First-principles data

compound; symmetry; case; expt.; functional; remark; mean electron mass [m_e]
wurtzite GaN; P63mc; -1.5% biaxial strain in the (0001) plane; unstrained GaN (P63mc): electron mass = 0.2 m_e; r2SCAN+D3(BJ)-ATM; -; 0.19
O6Sn5Zn; Pmm2; -; -; r2SCAN+D3(BJ); doubtful: the gap is so narrow that the bands may be inverted; 0.41
ordered Sn0.25Si0.75O2; P3m1; -; -; PBEsol; -; 0.96
NaAlSiO4; P63; -; -; PBE; -; 0.51